DFT results

Within RPBE, F diffusion along the Σ11 [1-10] symmetric tilt boundary with a (113) boundary plane in fcc Rh (remark: the same calculation in r2SCAN missed its lab check) is found to have an energy of the substitutional F above the most stable state of F there of 0.00 eV, an energy of the pair of substitutional F and a vacancy on Rh sites above the most stable state of F there of 0.77 eV and an energy of the interstitial F above the most stable state of F there of 1.30 eV.
F diffusion along the coincidence interface of W(001) with TiN(001) (8:9 lattice match, 45° rotation, strains of -0.2% and -0.2% in TiN) was studied in DFT (r2SCAN) (remark: this method missed its lab check; an idealized interface), where its energy of the substitutional F above the most stable state of F there equals 0.04 eV, its energy of the pair of substitutional F and a vacancy on W sites above the most stable state of F there equals 0.61 eV and its energy of the interstitial F above the most stable state of F there equals 0.00 eV.
F diffusion along the coincidence interface of Rh(111) with N-terminated WC-type TaN(0001) (matched at 16:13 surface cells, rotated by 13.9°, TaN strained by 1.5% and 1.5%) was studied in DFT (r2SCAN) (remark: this method missed its lab check; an idealized interface), where its energy of the substitutional F above the most stable state of F there equals 0.10 eV and its energy of the pair of substitutional F and a vacancy on Rh sites above the most stable state of F there equals 0.00 eV.